Zn3Rh2La [P6/mmm] (uniaxial strain ∥ [1-100]: +2%) was studied in r²SCAN, where its cell volume per atom equals 18 Å³/atom. Within HSE06, Nb8Ir [I4/mmm] is found to have a density of states within about 0.2 eV of the Fermi energy of 0.703 states/eV per atom. Within HSE06, GaLa2Si3 [Pmm2] (remark: doubtful: differences from other cells or methods may come from unequal k-meshes, smearings or other settings) is found to have a density of states within about 0.2 eV of the Fermi energy of 0.400 states/eV per atom. AlIn4P4Sb [P1] was studied in PBEsol (remark: doubtful), where its orientationally averaged electronic relative permittivity εr,∞ equals 11.86 and its zero-frequency electronic refractive index (directional average) equals 3.443. Zn2HgBeMg2Te6 [C2] was studied in MACE-MPA-0 (machine-learned potential), where its formation enthalpy equals -0.5 eV atom⁻¹. LiFeF6 [R-3] (+1.8% shear strain between [0001] and [11-20]) was studied in PET-OMat-S (machine-learned potential), where its min. optical phonon freq. at Γ (imag. as negative) equals 91.84 cm-1. Within GFN1-xTB (tight binding), 3R-MoSe2 (+1.5% [11-20] uniaxial strain, lateral dimensions fixed) is found to have an E_strained − E_unstrained of 1.772 meV atom⁻¹ and an axial stress under uniaxial loading (tensile positive) of 1.826 GPa. Within HSE06, PtCuCaSi2 [I-4m2] ((001)-plane biaxial strain: +2.4%) (remark: without LO-TO splitting) is found to have a maximum zone-center phonon frequency (no LO-TO splitting) of 386 cm-1. Within r²SCAN, GaCd2NaO4 [I-42m] is found to have an orientationally averaged effective hole mass (harmonic average) of 0.689 m_e. CuZnSr3O5 [Imm2] was studied in HSE06, where its formation enthalpy equals -2.0 eV atom⁻¹. GaBa2SbO6 [Fm-3m] was studied in r2SCAN+D3(BJ), where its effective mass of electrons equals 0.18 m_e. Within LDA (VWN), GaRuMg [Pmmm] ((100)-plane biaxial strain: +0.8%) is found to have a calculated bandgap energy of 0.0 eV. Within BLYP, Nb2Zr2CN3 [P4mm] is found to have a calculated bandgap energy of 0.0 eV. Within SCAN, WTiC2 [Amm2] is found to have a density of states within about 0.2 eV of the Fermi energy of 0.406 states/eV per atom. Cd3MgSeTe3 [P3m1] (uniaxial strain ∥ [11-20]: +1.5%) was studied in rMS-RPBEl, where its cell volume per atom equals 34 Å³/atom. AgCuFe2O4 [P-6m2] was studied in r²SCAN (remark: doubtful: it relaxed to a cell whose proportions differ from the given one's by over 8%), where its Voigt–Reuss–Hill shear modulus equals 42.94 GPa, its VRH Young's modulus equals 117.9 GPa, its elastic stiffness constant C11 equals 219.0 GPa, its elastic stiffness constant C12 equals 82.97 GPa, its elastic stiffness constant C13 equals 107.3 GPa and its elastic stiffness constant C33 equals 440.2 GPa. Within r²SCAN, Cd2HgZn3S6 [P3m1] (remark: doubtful) is found to have an orientationally averaged electronic relative permittivity εr,∞ of 5.947 and a zero-frequency electronic refractive index (directional average) of 2.439. CaLa2SnO6 [R3] was studied in HSE06, where its calculated bandgap energy equals 5.5 eV. Within r²SCAN, AlInPSb [P222_1] is found to have a formation enthalpy of -0.3 eV atom⁻¹. ZrAlNaO4 [I-4] was studied in HSE06, where its calculated minimum direct energy gap equals 5.856 eV and its orientationally averaged effective hole mass (harmonic average) equals 3.338 m_e. AlNi2AgO4 [I-42m] (keeping the AgZn2AlO4 lattice) was studied in r2SCAN+rVV10, where its magnetic moment per atom equals 0.5 μB per atom. CaCsCO3F [P-6m2] was studied in SevenNet-l3i5 (machine-learned potential), where its elastic stiffness constant C44 equals 18.06 GPa, its polycrystalline Poisson's ratio ν (Hill average) equals 0.327, its polycrystalline longitudinal elastic wave velocity vl equals 4.602 km s⁻¹, its shear sound speed (polycrystalline) equals 2.335 km s⁻¹ and its ΘD (elastic) equals 304.8 K. BiZr2Sb [R3m] (-2.25% [0001] uniaxial strain, lateral dimensions fixed) was studied in r2SCAN+SOC, where its calculated bandgap energy equals 0.0 eV. AgCoSc2 [P4/mmm] was studied in HSE12s, where its cell volume per atom equals 19 Å³/atom.